First-principles data

Formula & System & Theory & Remark & Energy of the transition state relative to the gas-phase reactant [eV] & Energy of the transition state less that on the clean surface, both relative to the gas [eV] \\
\hline
reaction Ru(cod)(CO)3* → Ru(cyclo[CCH2CH2CHCHCH2CH2CH])(CO)3* + H* on Ru(0001) precovered with 7.5 CO per nm² & 1.59 nm² cell, cod: 1,5-cyclooctadiene & rev-vdW-DF2 & this method missed its lab check on clean surfaces' barriers & -3.10 & 0.65 \\